Computed values

According to a mean-field microkinetic model on r²SCAN+rVV10//rev-vdW-DF2 (worse than guessing on published processes), Ru deposition on an Ru(10-15) substrate by thermal ALD with sequential exposures to Ru(MeNC(Me)NMe)2(CO)2 and N2H4 (doses: 10 Pa for 2 s then 100 Pa for 10 s, with 5 s purges, Me-amd: N,N'-dimethylacetamidinate) (remark: this model missed its lab check; every site acts as a step edge in the model; the precursor already loosens a ligand as it lands; the model has no sink for the precursor's carbon, so any that stays limits growth; no growth of Ru, with solid C favoured; that may be false, as this functional puts deposition too far uphill; not yet steady) has a net GPC (Ru, 100 °C) of 0.039 atoms/nm².